Computed values

Sn4Ge3Si3 in Imm2, -1.5% [001] uniaxial strain
functional: r2SCAN meta-GGA
remark: doubtful
mean density of states in a window of roughly ±0.2 eV centred on E_F: 0.042 states/eV per atom

yttrium scandium nitride (YSc2N3) in P-3m1, (10-10) in-plane biaxial strain of +2%, no out-of-plane cell relaxation
functional: DFT-LDA
mean density of states in a window of roughly ±0.2 eV centred on E_F: 0.028 states/eV per atom

Al2Zr4CN in P-3m1, +1.2% (0001) biaxial strain
functional: DFT (PBEsol)
mean density of states in a window of roughly ±0.2 eV centred on E_F: 0.351 states/eV per atom
total energy per atom referenced to zero strain: 3.647 meV/atom
⟨σ_∥⟩ (tension positive): 3.131 GPa

vanadium niobium sulfide (VNbS4), atomically thin sheet, uniaxial strain ε_xx = +2%, x ∥ shortest lattice vector
functional: WC
mean density of states in a window of roughly ±0.2 eV centred on E_F: 0.548 states/eV per atom
spin polarisation near the Fermi level: -31.75 %
maximum local spin moment: 0.899 Bohr magnetons

tungsten carbide (WC) in P63mc, +3.6% (0001) biaxial strain
functional: DFT (PBE)
mean density of states in a window of roughly ±0.2 eV centred on E_F: 0.460 states/eV per atom
total energy per atom referenced to zero strain: 53.16 meV/atom
⟨σ_∥⟩ (tension positive): 18.29 GPa

chromium oxide (CrO2) in P42/mnm, at the lattice parameters of MoO2
functional: DFT (PBEsol)
remark: doubtful
mean density of states in a window of roughly ±0.2 eV centred on E_F: 0.248 states/eV per atom
spin polarisation near the Fermi level: 100 %

gold hydride (AuH) in P63mc
functional: vdW-DF
remark: doubtful
mean density of states in a window of roughly ±0.2 eV centred on E_F: 0.072 states/eV per atom

Rh-Cu compound Rh2Cu in I4/mcm
functional: DFT-LDA
mean density of states in a window of roughly ±0.2 eV centred on E_F: 1.764 states/eV per atom
spin polarisation near the Fermi level: 4.95 %
maximum local spin moment: 0.606 Bohr magnetons

PbAu2PSb in Amm2, +4.5% (001) biaxial strain
functional: DFT (PBE)
mean density of states in a window of roughly ±0.2 eV centred on E_F: 0.480 states/eV per atom
total energy per atom referenced to zero strain: 26.81 meV/atom
⟨σ_∥⟩ (tension positive): 3.023 GPa

Pt-Ag-Cu-In compound PtAgCuIn in Pmmm, at the lattice parameters of PtAgCuAl
functional: DFT (PBE)
mean density of states in a window of roughly ±0.2 eV centred on E_F: 0.347 states/eV per atom
mean carrier speed at the Fermi energy: 7.782 10⁵ m/s

MnP-type PtSi
functional: r2SCAN meta-GGA
mean density of states in a window of roughly ±0.2 eV centred on E_F: 0.226 states/eV per atom
VRH shear modulus G: 75.96 GPa
Young's modulus E in the Hill approximation: 201.1 GPa
polycrystalline Poisson's ratio ν (Hill average): 0.324
longitudinal wave velocity of the polycrystalline aggregate: 4.872 km/s
transverse wave speed c_T in a polycrystalline solid: 2.488 km/s

TiPd2Zn in P4/mmm, +2% biaxial strain in the (001) plane
functional: RPBE
mean density of states in a window of roughly ±0.2 eV centred on E_F: 0.929 states/eV per atom
mean carrier speed at the Fermi energy: 2.806 10⁵ m/s
total energy per atom referenced to zero strain: 7.854 meV/atom
⟨σ_∥⟩ (tension positive): 4.015 GPa

C15 Mo2Zr in Fd-3m
functional: r2SCAN+rVV10
mean density of states in a window of roughly ±0.2 eV centred on E_F: 0.512 states/eV per atom

NiAs-type PtSb, -1% (0001) biaxial strain
functional: DFT (PBE)
mean density of states in a window of roughly ±0.2 eV centred on E_F: 0.493 states/eV per atom
mean carrier speed at the Fermi energy: 7.140 10⁵ m/s
total energy per atom referenced to zero strain: 2.056 meV/atom
⟨σ_∥⟩ (tension positive): -1.713 GPa

Fe-Pt-Ni compound Fe6PtNi in P4/mmm, -2.25% (110) biaxial strain
functional: SCAN
mean density of states in a window of roughly ±0.2 eV centred on E_F: 0.631 states/eV per atom
spin polarisation near the Fermi level: -60.61 %
maximum local spin moment: 2.942 Bohr magnetons

Ta-W compound TaW in Cmmm
functional: DFT-LDA
mean density of states in a window of roughly ±0.2 eV centred on E_F: 0.661 states/eV per atom
mean carrier speed at the Fermi energy: 7.113 10⁵ m/s

Zr2Si3C2Ge3 in R3m
functional: SCAN
mean density of states in a window of roughly ±0.2 eV centred on E_F: 0.568 states/eV per atom

Fe-Co-Pt-Cu compound Fe5CoPtCu in P4/mmm
functional: r2SCAN meta-GGA
mean density of states in a window of roughly ±0.2 eV centred on E_F: 0.600 states/eV per atom
spin polarisation near the Fermi level: -52.47 %
maximum local spin moment: 3.012 Bohr magnetons

beta-Ti, external pressure of 2 GPa
functional: optB88-vdW
mean density of states in a window of roughly ±0.2 eV centred on E_F: 2.155 states/eV per atom
mean carrier speed at the Fermi energy: 3.090 10⁵ m/s
enthalpy relative to the P6/mmm phase: 110.5 meV/atom

Hf3CN2 in P-3m1, -1.6% (0001) biaxial strain
functional: DFT (PBE)
mean density of states in a window of roughly ±0.2 eV centred on E_F: 0.266 states/eV per atom
total energy per atom referenced to zero strain: 10.82 meV/atom
⟨σ_∥⟩ (tension positive): -8.739 GPa

La-Pt-Au compound La2PtAu in Amm2
functional: DFT (PBE)
mean density of states in a window of roughly ±0.2 eV centred on E_F: 0.823 states/eV per atom

zirconium nitride (ZrN) in P63/mmc
functional: DFT-LDA
mean density of states in a window of roughly ±0.2 eV centred on E_F: 0.343 states/eV per atom
mean carrier speed at the Fermi energy: 5.676 10⁵ m/s

La-Ni compound LaNi5 in P6/mmm, at the lattice parameters of LuNi5
functional: DFT (PBEsol)
mean density of states in a window of roughly ±0.2 eV centred on E_F: 0.987 states/eV per atom
spin polarisation near the Fermi level: -18.72 %
maximum local spin moment: 0.278 Bohr magnetons

barium copper arsenide (BaCuAs) in P63/mmc, external pressure of 1 GPa
functional: DFT (PBEsol)
mean density of states in a window of roughly ±0.2 eV centred on E_F: 0.140 states/eV per atom

D022 Al3Ta in I4/mmm, external pressure of 4 GPa
functional: vdW-DF-C09
mean density of states in a window of roughly ±0.2 eV centred on E_F: 0.145 states/eV per atom

Ge3C in P3m1, external pressure of 12 GPa
functional: DFT-LDA
mean density of states in a window of roughly ±0.2 eV centred on E_F: 0.205 states/eV per atom

VNbTe4 in P-6m2
functional: DFT-LDA
mean density of states in a window of roughly ±0.2 eV centred on E_F: 0.750 states/eV per atom
spin polarisation near the Fermi level: -16.72 %
maximum local spin moment: 0.839 Bohr magnetons

lithium cobalt gallium oxide (LiCo2GaO4) in C2/m, external pressure of 16 GPa
functional: DFT (PBE)
mean density of states in a window of roughly ±0.2 eV centred on E_F: 0.839 states/eV per atom

Sr-Au compound SrAu2 in P6/mmm, -1.5% (0001) biaxial strain
functional: PBE+D3(BJ)
mean density of states in a window of roughly ±0.2 eV centred on E_F: 0.329 states/eV per atom
mean carrier speed at the Fermi energy: 7.990 10⁵ m/s
total energy per atom referenced to zero strain: 6.315 meV/atom
⟨σ_∥⟩ (tension positive): -2.607 GPa

YLuSbBi in R3m
functional: DFT (PBE)
mean density of states in a window of roughly ±0.2 eV centred on E_F: 0.153 states/eV per atom
mean carrier speed at the Fermi energy: 6.999 10⁵ m/s

aluminum tantalum carbide (AlTaC2) in P3m1
functional: rSCAN
mean density of states in a window of roughly ±0.2 eV centred on E_F: 0.109 states/eV per atom

Ba-Ca compound BaCa3 in Fm-3m, at the lattice parameters of BaSr3
functional: DFT (PBE)
remark: doubtful
mean density of states in a window of roughly ±0.2 eV centred on E_F: 1.745 states/eV per atom
mean carrier speed at the Fermi energy: 2.514 10⁵ m/s